## Ga3AsSe3 (space group Cm)
HSE06 hybrid DFT results
ε∞: 7.54
refr. index: 2.75
linear birefringence: 0.052
reflectance in the transparent region below the gap: 0.217
electronic polarisability: 27.6 Å³ per formula unit

## BiAu3O6 (bismuth gold oxide) (space group C2/m)
r2SCAN meta-GGA results
ε∞: 8.18
ionic contribution to the dielectric constant: 12.2
refr. index: 2.86
linear birefringence: 0.736
reflectance in the transparent region below the gap: 0.232
electronic polarisability: 24.6 Å³ per formula unit

## Be5Te3Se2 (space group I-4m2)
HSE06 hybrid DFT results
ε∞: 6.31
refr. index: 2.51
linear birefringence: 0.005
reflectance in the transparent region below the gap: 0.185
electronic polarisability: 31.1 Å³ per formula unit

## 3R-MoSeS (space group R3m)
HSE06 hybrid DFT results
ε∞: 12.2
refr. index: 3.49
linear birefringence: 1.426
reflectance in the transparent region below the gap: 0.308
electronic polarisability: 10.8 Å³ per formula unit

## Cs2PdSb2 (cesium palladium antimonide) (space group Cmcm)
r²SCAN and r²SCAN+rVV10 results
ε∞: 7.84
ionic contribution to the dielectric constant: 4.27
refr. index: 2.80
linear birefringence: 0.583
reflectance in the transparent region below the gap: 0.224
electronic polarisability: 31.9 Å³ per formula unit

## Hf(P2S6)2 (space group I41/a)
r2SCAN meta-GGA results
ε∞: 5.45
ionic contribution to the dielectric constant: 2.64
refr. index: 2.34
linear birefringence: 0.389
reflectance in the transparent region below the gap: 0.160
electronic polarisability: 57.4 Å³ per formula unit

## C16H12Cl2CoN8 (space group P-1)
r²SCAN+rVV10 and HSE06 results
ε∞: 2.84
ionic contribution to the dielectric constant: 0.79
refr. index: 1.69
linear birefringence: 0.117
reflectance in the transparent region below the gap: 0.065
electronic polarisability: 39.0 Å³ per formula unit

## In7GeIrO8 (space group F-43m)
r2SCAN meta-GGA results
ε∞: 6.87
ionic contribution to the dielectric constant: 9.63
refr. index: 2.62
linear birefringence: 0.000
reflectance in the transparent region below the gap: 0.200
electronic polarisability: 41.5 Å³ per formula unit